Formula  Symmetry  Case  Functional  Result
CeLa2Cs2S6  C2/m, monoclinic  -  r2SCAN+rVV10  electron density of states mass 33 m_e; effective density of conduction states at 300 K 4.8e+21 per cm³; distance to the next conduction band 0.14 eV; hole mass 2.1 m_e; hole density of states mass 3.5 m_e; effective density of valence states at 300 K 1.7e+20 per cm³
Ti3SeCl7  P3, trigonal  -  r2SCAN+U+rVV10 shifted to the HSE06 gap  refractive index at 589 nm (across c) 2.44; refractive index at 589 nm (along c) 2.11
SmPd2Ga  Pnma  -  r²SCAN  mean Bader charge (Sm) 1.59 e; mean Bader charge (Pd) -0.86 e; mean Bader charge (Ga) 0.13 e
RaAu2(SO4)4  C2/m  -  r²SCAN  field gradient Vzz (Ra) -9.79 ×10²¹ V/m²; field gradient's asymmetry (Ra) 0.43; field gradient Vzz (S) -4.84 ×10²¹ V/m²; field gradient's asymmetry (S) 0.77; quadrupole coupling size (S) 8.12 MHz; highest NQR line (S) 4.45 MHz
Zr3Hf2Sc2  C2/m, monoclinic  -  r²SCAN  absorption of a small sphere in water (400 to 700 nm) 14 μm²/μm³; absorption of a small sphere in water (700 to 1350 nm) 5.5 μm²/μm³
HfTi2  P-62m  -  r²SCAN  nearest neighbours (Ti–Ti) 2.88 Å; nearest neighbours (Hf–Ti) 2.98 Å
Ni(NO3)2·2H2O  P21/c, monoclinic  -  r2SCAN+U+rVV10 shifted to the HSE06 gap  onset of direct absorption at 1 per μm 5.44 eV; calculated onset above band gap 0.46 eV; onset of direct absorption at 10 per μm 5.95 eV; direct absorption at 589 nm 0.00 per μm; efficiency of an ideal solar cell 0.5 μm thick by direct absorption 0.0 %
NiTl2Br5  I4mm, tetragonal  -  r2SCAN+U+rVV10  site moments (Ni) 1.29 μB
VMgP2O7  P-1, triclinic  -  r2SCAN+U shifted to the HSE06 gap  refractive index at long wavelengths 1.68; electronic permittivity 2.81; refractive index at 589 nm 1.69; birefringence at long wavelengths 0.013; birefringence at 589 nm 0.014; Abbe number 69
AgZrMg4  P4/mmm, tetragonal  -  r²SCAN  bulk modulus 57 GPa
Pt7Sm3Sb4  C2/m, monoclinic  -  r²SCAN  mean Bader basin volume (Sm) 17.7 Å³; mean Bader basin volume (Pt) 21.8 Å³; mean Bader basin volume (Sb) 20.7 Å³
SnICl  Pnma, orthorhombic  -  r2SCAN+rVV10 shifted to the HSE06 gap  refractive index at long wavelengths 2.49; electronic permittivity 6.20; refractive index at 589 nm 2.69; birefringence at long wavelengths 0.251; birefringence at 589 nm 0.324; Abbe number 9.4
Ir5CoCr2  Amm2, orthorhombic  193Ir Mössbauer spectrum  r²SCAN  mean isomer shift against Ir metal 0.79 mm/s
InAu4Cu4  I4/m, tetragonal  -  r²SCAN  states at Fermi level with spin-orbit coupling 0.22 per eV per atom
LiGdPt4  F-43m  -  r²SCAN  volume 18 Å³ per atom
Na3Ca2NpS6  C2/m  -  r2SCAN shifted to the HSE06 gap  calculated onset above band gap 0.11 eV; onset of direct absorption at 10 per μm 2.74 eV; direct absorption at 589 nm 1.6 per μm; efficiency of an ideal solar cell 0.5 μm thick by direct absorption 19.8 %
In2Cu2PdIrTi2  P-4m2, tetragonal  -  r²SCAN  field gradient Vzz (Ti) -1.90 ×10²¹ V/m²; field gradient's asymmetry (Ti) 0.85; quadrupole coupling size (Ti) 11.4 MHz; highest NQR line (Ti) 2.24 MHz; field gradient Vzz (Pd) -0.32 ×10²¹ V/m²; field gradient's asymmetry (Pd) 0.00
ordered ZrAs0.5P0.5  P63/mmc, hexagonal  -  r²SCAN  mean Bader charge (Zr) 1.68 e; mean Bader charge (As) -1.49 e; mean Bader charge (P) -1.88 e
Al4Fe7Ge6  Im-3m, cubic  -  r²SCAN  net magnetic moment 0.6 μB per atom
IrRh3Sr2  R-3m, rhombohedral  -  r²SCAN  resistivity times mean free path along worst axis 14.1 ×10⁻¹⁶ Ω m²; spin polarisation of current 26 %
Au4PdCa5  P4/mmm, tetragonal  -  r²SCAN  shear modulus 23.5 GPa; Young's modulus 62.0 GPa; Poisson ratio 0.32; density 7.88 g/cm³; hydrostatic bulk modulus 56.6 GPa; universal anisotropy index 0.06
ThIn2BaTe4  P2/m, monoclinic  -  r2SCAN+rVV10  field gradient Vzz (Ba) -4.07 ×10²¹ V/m²; field gradient's asymmetry (Ba) 0.77; quadrupole coupling size (Ba) 23.2 MHz; highest NQR line (Ba) 12.7 MHz; field gradient Vzz (Th) -15.1 ×10²¹ V/m²; field gradient's asymmetry (Th) 0.53
Sn4SbTe2S  P2/m, monoclinic  -  r2SCAN+rVV10  field gradient Vzz (Sb) 4.63 ×10²¹ V/m²; field gradient's asymmetry (Sb) 0.43; quadrupole coupling size (Sb) 60.8 MHz; highest NQR line (Sb) 17.7 MHz; field gradient Vzz (S) 1.33 ×10²¹ V/m²; field gradient's asymmetry (S) 0.72
Sn5Yb3  Cmcm, orthorhombic  -  r²SCAN  electrons per atom (filled shells, Sn 5p) 2.6; band centre from the Fermi level (filled shells, Sn 5p) -2.81 eV